DFT results

amorphous Ga-Zn oxide (Ga:Zn = 5:1), O atom (bonded to 3 Ga; 2.36 Å from the defect) at interstitial H (charge -1; as H on metal; nearest metals Ga at 1.6 Å, Ga at 2.4 Å, Ga at 2.9 Å, Ga at 3.0 Å and Zn at 3.1 Å) by LAK on r2SCAN geometries (remark: such values missed their lab check; a learned potential made the glass; usually not the lowest form at this charge; the sign means little, as η is near 1) → quadrupole coupling C_Q of ¹⁷O 5.69 MHz
low-density a-InGaZnO4 (ρ = 5.24 g/cm³), O atom (bonded to 3 In; to 4 In without the defect; 3.54 Å from the defect) at interstitial H (charge +1; as a hydroxyl; nearest metals In at 2.8 Å, Zn at 2.9 Å, In at 3.0 Å, Zn at 3.0 Å and In at 3.1 Å) by HSE06 on r2SCAN geometries (remark: such values missed their lab check; a learned potential made the glass; includes a lasting rearrangement of the glass) → quadrupole coupling C_Q of ¹⁷O 4.69 MHz
a-In–Ga–Zn–O with cation ratio In:Ga:Zn = 2:1:1, O atom (bonded to 3 In and 1 Ga at 1.89 to 2.45 Å), defect-free quenched configuration #6 by r2SCAN with semicore states (remark: such values missed their lab check; a learned potential made the glass) → quadrupole coupling C_Q of ¹⁷O 2.66 MHz
a-In–Ga–Zn–O with cation ratio In:Ga:Zn = 3:1:2, O atom (bonded to 2 In and 2 Zn at 1.91 to 2.29 Å), defect-free quenched configuration #4 by HSE06 on r2SCAN geometries (remark: such values missed their lab check; a learned potential made the glass; the sign means little, as η is near 1) → quadrupole coupling C_Q of ¹⁷O 1.94 MHz